First-principles data

Task: estimate the detailed balance with unit sticking on optB88-vdW//rev-vdW-DF2 result for cyclo[CH(SiH3)CHCHCHCH] adsorbed on Si-terminated TiSi(210) (axes b < c < a) (remark: the same calculation in rev-vdW-DF2 missed its lab check on binding energies).
Answer: common logarithm of the desorption rate coefficient k_des in s⁻¹ at 200 °C 1.6, common logarithm of the desorption rate coefficient k_des in s⁻¹ at 300 °C 4.6 and common logarithm of the desorption rate coefficient k_des in s⁻¹ at 400 °C 6.6

Q: What does detailed balance with unit sticking on r2SCAN+rVV10//rev-vdW-DF2 give for SiClF3 adsorbed on Ru/Si-terminated CsCl-type RuSi(110) (remark: the same calculation in rev-vdW-DF2 missed its lab check on binding energies)?
A: The common logarithm of the desorption rate coefficient k_des in s⁻¹ at 200 °C is 12.6, the common logarithm of the desorption rate coefficient k_des in s⁻¹ at 300 °C is 13.1 and the common logarithm of the desorption rate coefficient k_des in s⁻¹ at 400 °C is 13.3.

Task: estimate the detailed balance with unit sticking on optB88-vdW//rev-vdW-DF2 result for CH3CH2CH2CH3 adsorbed on the (110) facet of tetragonal-phase MoSi2 terminated by molybdenum and silicon (remark: the same calculation in rev-vdW-DF2 missed its lab check on binding energies).
Answer: common logarithm of the desorption rate coefficient k_des in s⁻¹ at 200 °C 9.8, common logarithm of the desorption rate coefficient k_des in s⁻¹ at 300 °C 10.9 and common logarithm of the desorption rate coefficient k_des in s⁻¹ at 400 °C 11.6

Q: What does detailed balance with unit sticking on r2SCAN+rVV10//rev-vdW-DF2 give for CH3CH(CH3)NCHCHNC(CH2)CH3 on Al/Co-terminated CoAl(110) (remark: the same calculation in rev-vdW-DF2 missed its lab check on binding energies; the slab's lower magnetic state isn't used)?
A: The common logarithm of the desorption rate coefficient k_des in s⁻¹ at 200 °C is -26.2, the common logarithm of the desorption rate coefficient k_des in s⁻¹ at 300 °C is -17.9 and the common logarithm of the desorption rate coefficient k_des in s⁻¹ at 400 °C is -12.1.

Q: What does detailed balance with unit sticking on r2SCAN+rVV10//rev-vdW-DF2 give for CH3CH2CH2CH3(ads) on Rh(211) (remark: the same calculation in rev-vdW-DF2 missed its lab check on binding energies; the slab's lower magnetic state isn't used)?
A: The common logarithm of the desorption rate coefficient k_des in s⁻¹ at 200 °C is 6.7, the common logarithm of the desorption rate coefficient k_des in s⁻¹ at 300 °C is 8.2 and the common logarithm of the desorption rate coefficient k_des in s⁻¹ at 400 °C is 9.2.

Task: estimate the detailed balance with unit sticking on rev-vdW-DF2 result for CH3C(O)CHCCH2(ads) on Mo(321) (remark: this method missed its lab check on binding energies).
Answer: common logarithm of the desorption rate coefficient k_des in s⁻¹ at 200 °C -29.5, common logarithm of the desorption rate coefficient k_des in s⁻¹ at 300 °C -20.8 and common logarithm of the desorption rate coefficient k_des in s⁻¹ at 400 °C -14.8

Q: What does detailed balance with unit sticking on rev-vdW-DF2 give for NbCl4(ads) on NbSi2(10-12) with Si termination (remark: this method missed its lab check on binding energies)?
A: The common logarithm of the desorption rate coefficient k_des in s⁻¹ at 200 °C is -11.5, the common logarithm of the desorption rate coefficient k_des in s⁻¹ at 300 °C is -6.3 and the common logarithm of the desorption rate coefficient k_des in s⁻¹ at 400 °C is -2.6.

Q: What does detailed balance with unit sticking on rev-vdW-DF2 give for EtCpH adsorbed on Al/Ni-terminated NiAl(110) (EtCpH: 1-ethylcyclopentadiene) (remark: this method missed its lab check on binding energies)?
A: The common logarithm of the desorption rate coefficient k_des in s⁻¹ at 200 °C is 10.0, the common logarithm of the desorption rate coefficient k_des in s⁻¹ at 300 °C is 11.3 and the common logarithm of the desorption rate coefficient k_des in s⁻¹ at 400 °C is 12.2.